Computed values

According to r2SCAN meta-GGA, tetragonal BaMgPdGe2 (I-4m2, no. 119) has an ε2 at 0.5 eV excluding the intraband (Drude) term of 36, an ε2 at 0.75 eV excluding the intraband (Drude) term of 26, an ε2 at 1 eV excluding the intraband (Drude) term of 15, an ε2 at 1.25 eV excluding the intraband (Drude) term of 8.7, an ε2 at 1.5 eV excluding the intraband (Drude) term of 8.1 and an ε2 at 2 eV excluding the intraband (Drude) term of 14.